Computed values

Crystal & Case & Theory & Remark & H···H distance in the TS, breaking bond [Å] & Transition-state H–Cl distance for the bond being formed [Å] & Magnitude of the TS imaginary frequency with the slab atoms held fixed [cm⁻¹] & net QTAIM charge on the adsorbate in the transition state [e] & ZPE correction to Ea,fwd [eV] \\
\hline
reaction H2* + Cl* → HCl* + H* on Si-terminated tetragonal MoSi2(112) precovered with 8.1 Cl per nm² & supercell area of 1.24 nm² & rev-vdW-DF2 & the layer has a lower arrangement that the search missed; the surface itself rearranges; the layer rearranges into a lower form than its reference; may include a further rebuilding of the surface & 1.03 & 1.61 & 935 & -0.67 & 0.02 \\